DFT results

rhombohedral Co2CuNi4 in R-3m / r2SCAN / density: 9.23 g/cc / energy relative to competing phases: 31 meV per atom / cohesive energy per atom: 4.55 eV per atom / DOS at the Fermi level: 0.91 per eV per atom
inverse spinel magnesium indium oxide in Imma / r2SCAN / density: 6.03 g/cc / energy relative to competing phases: 33 meV per atom / cohesive energy per atom: 4.68 eV per atom
monoclinic N3WY in C2/c / r2SCAN / density: 6.88 g/cc / energy relative to competing phases: 16 meV per atom / cohesive energy per atom: 6.49 eV per atom
monoclinic gallium(III) sulfide / r2SCAN+rVV10 / density: 3.65 g/cc / energy relative to competing phases: -36 meV per atom / cohesive energy per atom: 3.87 eV per atom [expt.: density 3.77 g/cm³ (monoclinic, wurtzite superstructure), cohesive energy 3.92 eV per atom (heats of formation)]